Computed values

Crystal; System; Functional; Remark; E_form,min + E_mig (long-range), charge +2 [eV]
an O vacancy in amorphous InGaZnO4 (cooled at 3 K/ps); 168-atom sample no. 7, Fermi level at the conduction band minimum, against ½O2; DD-PBE0; "a learned potential made the glass; not checked against measurements"; 4.86